Within r2SCAN+rVV10//rev-vdW-DF2, CH₃C(C)CO adsorbed on the Ru (0001) facet (remark: the same calculation in rev-vdW-DF2 missed its lab check) is found to have a ΔE_form with CH₄, H₂O and H₂ gases as the energy reference of 3.83 eV.

nitrogen substituting for oxygen in amorphous indium gallium zinc oxide (In:Ga:Zn = 1:2:1) (in place of an O atom that had three Ga neighbors at 1.82, 1.85 and 2.09 Å, Fermi level at the bottom of the conduction band, with 1/2 N₂ and 1/2 O₂ as references) was studied in HSE06 (relaxed in HSE06) (remark: a learned potential made the glass; not checked against measurements, and a related check on crystals missed; one site in one model), where its energy required to form the defect in charge state -1 equals 3.42 eV.

CH3CHCHC adsorbed on Ir(211) was studied in RPBE//rev-vdW-DF2 (remark: the same calculation in rev-vdW-DF2 missed its lab check), where its formation energy w.r.t. CH₄(g) + H₂(g) equals 3.88 eV.

amorphous InGaZnO₄ containing an F_i defect (fluoride site at q = -1, bond lengths F–Ga 1.93 Å and F–In 2.13 Å, E_F at the CBM, referenced to ½F₂) was studied in HSE (remark: a learned potential made the glass; not checked against measurements; one site in one model), where its energy required to form the defect in charge state -1 equals -3.45 eV.